Calculated properties

r2SCAN predicts that strontium thioaluminate [Fddd] has an electrons per atom (filled shells, Al 3p) of 1.6, an electrons per atom (filled shells, S 3p) of 4.9 and a band centre from the valence band top (filled shells, S 3p) of -1.67 eV.
r2SCAN+rVV10 gives In₂Sr₃As₄ [C2/c] an elastic constant (C44) of 20.5 GPa, an elastic constant (C55) of 27.6 GPa, an elastic constant (C66) of 27.6 GPa, an elastic constant (C15) of -2.8 GPa, an elastic constant (C25) of -3.1 GPa and an elastic constant (C35) of -6.9 GPa.
r2SCAN predicts that Ir₄MgLa₂Si₃ [P-4m2] has a wavelength (dip in reflectance) of 580 nm and a reflectance (dip in reflectance) of 45 %.
r2SCAN predicts that PtPd₃B₂ [Pm] has a formation energy of -0.3 eV per atom.
r2SCAN+U+rVV10 shifted to the HSE06 gap gives Mg2CoCl6 [P-31m] a refractive index at 589 nm (across c) of 1.79 and a refractive index at 589 nm (along c) of 1.75.
r2SCAN predicts that YPd15In4 [P4/mmm] has a permittivity at 633 nm (ε1) of -5.8 and a permittivity at 633 nm (ε2) of 31.
r2SCAN gives Ni3Pd3S8 [R-3m] a magnetisation of 0.031 T and a spin polarisation at Fermi level of 47 %.
r2SCAN predicts that In12GaSn3 [P4/mmm] has a formation energy of 0.1 eV per atom.
r2SCAN predicts that Ba3AlSb2O9 [P-3m1] has a permittivity at 633 nm (ε1) of 3.2 and a permittivity at 633 nm (ε2) of 2.1.
r2SCAN predicts that YbPt4Hg [F-43m] has a net magnetic moment of 0.1 μB per atom.
r2SCAN predicts that ZnMo₂Ti₃ [Cmmm] has a quadrupole coupling size (Zn) of 8.71 MHz and a highest NQR line (Zn) of 2.54 MHz.
r2SCAN predicts that Sn₂In₃CoY₃ [P-62m] has an electrons per atom (filled shells, Y 4d) of 2.1, a band centre from the Fermi level (filled shells, Y 4d) of -2.32 eV, an electrons per atom (filled shells, Co 3d) of 7.9, a band centre from the Fermi level (filled shells, Co 3d) of -1.92 eV, an electrons per atom (filled shells, In 5s) of 1.1 and a band centre from the Fermi level (filled shells, In 5s) of -6.22 eV.
r2SCAN gives GaRhMg₃ [Pmmn] a formation energy of -0.3 eV per atom.
r2SCAN predicts that BaCa₆O₁₇P₄ [R-3m] has a distance to the next valence band of 0.00 eV.
r2SCAN gives Zr2Zn2InAl [P-6m2] (remark: metallic, and in good metals electrons carry most of the heat) a bulk over shear modulus of 1.56, a longitudinal sound speed of 5.47 km/s, a transverse sound speed of 3.22 km/s, a mean sound speed of 3.56 km/s, a Debye temperature of 401 K and a minimum lattice thermal conductivity of 0.95 W/(m K).
r2SCAN gives IrSc₃O [Pm-3m] a reflectance (450 nm) of 50 %, a reflectance (550 nm) of 44 %, a reflectance (633 nm) of 46 % and a reflectance (650 nm) of 45 %.
r2SCAN gives Li3Mg2TaO6 [C2/m] a distance to the next valence band of 0.02 eV.
r2SCAN gives Au₄LaBa₃ [P4/mmm] (remark: metallic, and in good metals electrons carry most of the heat) a bulk over shear modulus of 2.59, a longitudinal sound speed of 2.66 km/s, a transverse sound speed of 1.34 km/s, a mean sound speed of 1.50 km/s, a Debye temperature of 143 K and a minimum lattice thermal conductivity of 0.30 W/(m K).
r2SCAN gives InAgY₆ [I4/mmm] a states at the Fermi level of 0.53 per eV per atom.
r2SCAN gives Zn₃Y₂Sr [P4/mmm] a volume of 25 Å³ per atom.
r2SCAN gives RuPaAsH [P4/nmm] a states at the Fermi level of 0.63 per eV per atom.
r2SCAN predicts that SrZrCu4Al2 [P-6m2] has a resistivity times mean free path along worst axis of 61.7 ×10⁻¹⁶ Ω m² and a spin polarisation of current of -7 %.
r2SCAN+rVV10 predicts that Pt₂La₃ [R-3m] has a magnetisation of 0.022 T and a spin polarisation at Fermi level of 10 %.
r2SCAN gives W₂Ta [Fmmm] a states at the Fermi level per eV per atom of its element (Ta 5d) of 0.38 and a states at the Fermi level per eV per atom of its element (W 5d) of 0.29.